Computed values

Q: What does an independent-particle absorption spectrum (r²SCAN+rVV10, shifted to HSE06's gap) give for cubic SrGe2S5 in Fd-3m?
A: The birefringence at a wavelength of 589 nm is 0.000.

Task: estimate the an independent-particle absorption spectrum (r²SCAN+rVV10, shifted to HSE06's gap) result for trigonal K2NiC2 in P-3m1.
Answer: birefringence at a wavelength of 589 nm 1.323, refractive index at 589 nm 2.62 and calculated offset of the absorption edge above Eg 0.02 eV

Q: What does an independent-particle absorption spectrum (r²SCAN+rVV10, shifted to HSE06's gap) give for monoclinic CuGa2Se3I in Cm?
A: The birefringence at a wavelength of 589 nm is 0.158, the refractive index at 589 nm is 2.97 and the calculated offset of the absorption edge above Eg is 0.34 eV.

Task: estimate the r2SCAN result for rhombohedral Na3TlF6 in R3 (gap: own, wavelength: 589, thickness: 500).
Answer: birefringence at a wavelength of 589 nm 0.008 and Abbe number Vd 29.8

Task: estimate the an independent-particle absorption spectrum (r²SCAN+rVV10, shifted to HSE06's gap) result for BaAlGeF in P3m1.
Answer: birefringence at a wavelength of 589 nm 1.876, refractive index at 589 nm 4.27 and calculated offset of the absorption edge above Eg 0.82 eV

Task: estimate the an independent-particle absorption spectrum (r²SCAN, shifted to HSE06's gap) result for Ag2W2O7 in P-1.
Answer: birefringence at a wavelength of 589 nm 0.119, refractive index at 589 nm 2.27 and calculated offset of the absorption edge above Eg 0.10 eV

Task: estimate the an independent-particle absorption spectrum (r²SCAN+rVV10, shifted to HSE06's gap) result for RbCdSb in P-6m2.
Answer: birefringence at a wavelength of 589 nm 1.231, refractive index at 589 nm 3.29 and calculated offset of the absorption edge above Eg 0.15 eV

Task: estimate the an independent-particle absorption spectrum (r²SCAN, shifted to HSE06's gap) result for RbP4N7 in Pnma.
Answer: birefringence at a wavelength of 589 nm 0.040, refractive index at 589 nm 1.98 and calculated offset of the absorption edge above Eg 0.26 eV

Task: estimate the an independent-particle absorption spectrum (r²SCAN+rVV10, shifted to HSE06's gap) result for orthorhombic GaO in Cmc21.
Answer: birefringence at a wavelength of 589 nm 0.233, refractive index at 589 nm 2.03 and calculated offset of the absorption edge above Eg 0.02 eV

Task: estimate the an independent-particle absorption spectrum (r²SCAN+rVV10, shifted to HSE06's gap) result for tetragonal Cs2SCl5 in P4/mmm.
Answer: birefringence at a wavelength of 589 nm 2.856, refractive index at 589 nm 3.19 and calculated offset of the absorption edge above Eg 0.33 eV

Task: estimate the an independent-particle absorption spectrum (r²SCAN+rVV10, shifted to HSE06's gap) result for monoclinic P4S5 in P21/m.
Answer: birefringence at a wavelength of 589 nm 0.268, refractive index at 589 nm 2.64 and calculated offset of the absorption edge above Eg 0.02 eV

Q: What does an independent-particle absorption spectrum (r²SCAN+rVV10, shifted to HSE06's gap) give for tetragonal CsAuCl3 perovskite in I4/mmm (remark: on HSE06's gap)?
A: The birefringence at a wavelength of 589 nm is 0.301 and the refractive index at 589 nm is 1.56.

Task: estimate the an independent-particle absorption spectrum (r²SCAN, shifted to HSE06's gap) result for double perovskite Ba2MgMoO6.
Answer: birefringence at a wavelength of 589 nm 0.000, refractive index at 589 nm 2.29 and calculated offset of the absorption edge above Eg 0.32 eV

Q: What does an independent-particle absorption spectrum (r²SCAN+rVV10, shifted to HSE06's gap) give for delafossite CuGaO2 in R-3m?
A: The birefringence at a wavelength of 589 nm is 0.284, the refractive index at 589 nm is 2.22 and the calculated offset of the absorption edge above Eg is 1.93 eV.

Measurements on GaSe (phase not stated) find a size of the birefringence of 0.376 (at 10600 nm) and a refractive index of 3 (at 514 nm).
Q: What does an independent-particle absorption spectrum (r²SCAN+rVV10, shifted to HSE06's gap) give for γ′-GaSe in R-3m?
A: The birefringence at a wavelength of 589 nm is 0.038, the refractive index at 589 nm is 2.89 and the calculated offset of the absorption edge above Eg is 0.24 eV.

Experiment gives SiC (P63mc) a refractive index of 2.6686 (2H, at 500 nm). Experiment gives SiC (hexagonal (synthetic moissanite), P63mc) a size of the birefringence of 0.043 (single crystal, at 589 nm).
Q: What does an independent-particle absorption spectrum (r²SCAN+rVV10, shifted to HSE06's gap) give for 2H-SiC in P63mc?
A: The birefringence at a wavelength of 589 nm is 0.065, the refractive index at 589 nm is 2.57 and the calculated offset of the absorption edge above Eg is 2.56 eV.

Task: estimate the r²SCAN+D4 result for monoclinic SbSeI in C2/m (gap: own, wavelength: 589, thickness: 500).
Answer: birefringence at a wavelength of 589 nm 2.074

Task: estimate the an independent-particle absorption spectrum (r²SCAN+rVV10, shifted to HSE06's gap) result for monoclinic SiBr2Cl4 in C2.
Answer: birefringence at a wavelength of 589 nm 0.575 and calculated offset of the absorption edge above Eg 0.00 eV

Q: What does r2SCAN give for cubic LiNbF6 in Fm-3m (gap: own, wavelength: 589, thickness: 500)?
A: The birefringence at a wavelength of 589 nm is 0.000 and the Abbe number Vd is 34.0.

Task: estimate the an independent-particle absorption spectrum (r²SCAN+rVV10, shifted to HSE06's gap) result for monoclinic Si2P4O3F2 in P21.
Answer: birefringence at a wavelength of 589 nm 0.555, refractive index at 589 nm 2.24 and calculated offset of the absorption edge above Eg 0.00 eV

Q: What does an independent-particle absorption spectrum (r²SCAN, shifted to HSE06's gap) give for orthorhombic ScSBr in Cmcm?
A: The birefringence at a wavelength of 589 nm is 0.210, the refractive index at 589 nm is 2.26 and the calculated offset of the absorption edge above Eg is 0.17 eV.

Task: estimate the an independent-particle absorption spectrum (r²SCAN, shifted to HSE06's gap) result for triclinic Hg8Sb3O4F15 in P1.
Answer: birefringence at a wavelength of 589 nm 0.515, refractive index at 589 nm 1.90 and calculated offset of the absorption edge above Eg 0.00 eV

Task: estimate the an independent-particle absorption spectrum (r²SCAN+rVV10, shifted to HSE06's gap) result for HgInGaSe2 in P3m1.
Answer: birefringence at a wavelength of 589 nm 0.231, refractive index at 589 nm 3.14 and calculated offset of the absorption edge above Eg 0.15 eV

Q: What does an independent-particle absorption spectrum (r²SCAN+rVV10, shifted to HSE06's gap) give for rhombohedral K4ZnP2 in R-3m?
A: The birefringence at a wavelength of 589 nm is 0.752, the refractive index at 589 nm is 2.53 and the calculated offset of the absorption edge above Eg is 0.79 eV.

Q: What does an independent-particle absorption spectrum (r²SCAN, shifted to HSE06's gap) give for Zn2GeSe2S2 in Fmm2?
A: The birefringence at a wavelength of 589 nm is 0.059, the refractive index at 589 nm is 2.60 and the calculated offset of the absorption edge above Eg is 0.05 eV.

Task: estimate the an independent-particle absorption spectrum (r²SCAN+rVV10, shifted to HSE06's gap) result for trigonal HgIn2Se2 in P-3m1.
Answer: birefringence at a wavelength of 589 nm 0.137, refractive index at 589 nm 3.35 and calculated offset of the absorption edge above Eg 0.06 eV

Task: estimate the an independent-particle absorption spectrum (r²SCAN, shifted to HSE06's gap) result for monoclinic GaNbO4 in C2/m.
Answer: birefringence at a wavelength of 589 nm 0.074, refractive index at 589 nm 2.06 and calculated offset of the absorption edge above Eg 0.38 eV

Q: What does an independent-particle absorption spectrum (r²SCAN+rVV10, shifted to HSE06's gap) give for orthorhombic NaSbBr4 in Pnna?
A: The birefringence at a wavelength of 589 nm is 0.100, the refractive index at 589 nm is 2.31 and the calculated offset of the absorption edge above Eg is 0.04 eV.

Q: What does an independent-particle absorption spectrum (r²SCAN, shifted to HSE06's gap) give for monoclinic Ca2P2Se6 in P21/c?
A: The birefringence at a wavelength of 589 nm is 0.094, the refractive index at 589 nm is 2.67 and the calculated offset of the absorption edge above Eg is 0.14 eV.

Q: What does an independent-particle absorption spectrum (r²SCAN+rVV10, shifted to HSE06's gap) give for Rb2CuTaSe4 in Fddd?
A: The birefringence at a wavelength of 589 nm is 0.233, the refractive index at 589 nm is 2.40 and the calculated offset of the absorption edge above Eg is 0.22 eV.

Task: estimate the an independent-particle absorption spectrum (r²SCAN+rVV10, shifted to HSE06's gap) result for tetragonal RaTeI in P4bm.
Answer: birefringence at a wavelength of 589 nm 0.103, refractive index at 589 nm 2.25 and calculated offset of the absorption edge above Eg 0.06 eV

Task: estimate the an independent-particle absorption spectrum (r²SCAN+rVV10, shifted to HSE06's gap) result for orthorhombic NaCdSb in Pnma.
Answer: birefringence at a wavelength of 589 nm 0.572, refractive index at 589 nm 4.24 and calculated offset of the absorption edge above Eg 0.28 eV